DFT results

rev-vdW-DF2 gives Rh(CO)3 adsorbed on the Rh(111) surface a net Bader charge on the adsorbate of -0.52 e, a work function change on adsorption (one adsorbate per 1.01 nm²) of 0.31 eV and a highest harmonic wavenumber of the adsorbate of 1818 cm-1.
r2SCAN+rVV10 gives NH2 on the bare RuAl(110) surface (coverage 1.00 per nm², intact) a net Bader charge on the adsorbate of -0.38 e, a work function change on adsorption of -0.40 eV and a magnitude of the adsorbate's Hirshfeld spin moment of 0.00 μB.
rev-vdW-DF2 gives CH3OH on Mo(110) precovered with 1.7 ethylbenzene molecules per nm² (1.75 nm² cell, PhEt: ethylbenzene) (remark: the search may have missed a lower arrangement of the layer) a net Bader charge on the adsorbate of -0.07 e, a work function change on adsorption of -0.18 eV and a highest harmonic wavenumber of the adsorbate of 3371 cm-1.
rev-vdW-DF2 gives SiF* on TiSi2(131) (C54 phase, Si/Ti termination, cell with a < b < c) (remark: some starts fell apart, so it may be short-lived) a net Bader charge on the adsorbate of -0.38 e, a work function change on adsorption (one adsorbate per 1.11 nm²) of 0.35 eV and a highest harmonic wavenumber of the adsorbate of 807 cm-1.
r2SCAN+rVV10 predicts that Mo(NMe2)4 adsorbed on bare β-Mo2N(001) (coverage 0.69 per nm², intact) (remark: the surface is metastable, as it has a lower form) has a net Bader charge on the adsorbate of -0.50 e and a work function change on adsorption of -0.85 eV.
r2SCAN+rVV10 gives SiH2(NEt2)2 adsorbed on amorphous SiO2 with 4.1 OH per nm² (coverage 0.69 per nm², intact) (remark: one small patch, and a learned potential made the glass; the surface is metastable, as it has a lower form) a net Bader charge on the adsorbate of 0.12 e and a vacuum level shift on adsorption of -0.28 eV.
rev-vdW-DF2 gives CH3NH adsorbed on Cu(111) a net Bader charge on the adsorbate of -0.38 e, a work function change on adsorption (one adsorbate per 0.9 nm²) of -0.52 eV and a highest harmonic wavenumber of the adsorbate of 3345 cm-1.
r2SCAN+rVV10 gives Ti(OiPr)4 adsorbed on Ge(100)-(2×1), with one H on each dimer atom (coverage 0.39 per nm², intact) a net Bader charge on the adsorbate of -0.04 e and a vacuum level shift on adsorption of -0.32 eV.
rev-vdW-DF2 predicts that SiH adsorbed on Ru(10-11) has a net Bader charge on the adsorbate of 0.35 e, a work function change on adsorption (one adsorbate per 0.93 nm²) of -0.02 eV and a highest harmonic wavenumber of the adsorbate of 2076 cm-1.
r2SCAN+rVV10 gives NH3/m-ZrO2(-111), hydroxylated (terminal OH: 2.3 nm⁻², bridging OH: 2.3 nm⁻², H2O: 2.3 nm⁻²) (coverage 0.75 per nm², intact) a net Bader charge on the adsorbate of 0.08 e and a vacuum level shift on adsorption of -0.44 eV.
rev-vdW-DF2 predicts that Ti(HN(CH3)2)(N(CH3)2)(NH) adsorbed on N/Ti-terminated TiN(100) has a net Bader charge on the adsorbate of 0.12 e, a work function change on adsorption (one adsorbate per 1.07 nm²) of -0.91 eV and a highest harmonic wavenumber of the adsorbate of 3446 cm-1.
rev-vdW-DF2 predicts that SiI(ads) on Si-terminated MoSi2(112), tetragonal phase (remark: the surface itself rearranges; some starts fell apart, so it may be short-lived) has a net Bader charge on the adsorbate of -0.15 e, a work function change on adsorption (one adsorbate per 1.24 nm²) of 0.14 eV and a highest harmonic wavenumber of the adsorbate of 390 cm-1.
r2SCAN+rVV10 gives MoO2Cl2 adsorbed on bare rutile TiO2(110) (coverage 0.87 per nm², intact) (remark: at best metastable, as a reacted form is lower in r2SCAN+rVV10) a net Bader charge on the adsorbate of -0.05 e and a vacuum level shift on adsorption of 0.50 eV.
r2SCAN+rVV10 gives MoO2Cl2 adsorbed on 4H-SiC(0001), with one H on each top Si atom (coverage 1.02 per nm², intact) a net Bader charge on the adsorbate of -0.02 e and a vacuum level shift on adsorption of 0.19 eV.
r2SCAN+rVV10 predicts that OH adsorbed on GaN(0001) with NH2 on 3/4 of the top Ga atoms and NH3 on the remaining 1/4 (coverage 0.95 per nm², intact) (remark: the slab has an unscreened polarization field; at best metastable, as a reacted form is lower in r2SCAN+rVV10) has a net Bader charge on the adsorbate of -0.36 e, a vacuum level shift on adsorption of 0.22 eV and a magnitude of the adsorbate's Hirshfeld spin moment of 0.58 μB.
r2SCAN+rVV10 predicts that AlCl3 adsorbed on OH-terminated amorphous InGaZnO4 (6.9 OH nm⁻²) (coverage 0.86 per nm², intact) (remark: one small patch, and a learned potential made the glass; the surface is metastable, as it has a lower form; a bond of the surface opens) has a net Bader charge on the adsorbate of 0.07 e and a vacuum level shift on adsorption of 0.90 eV.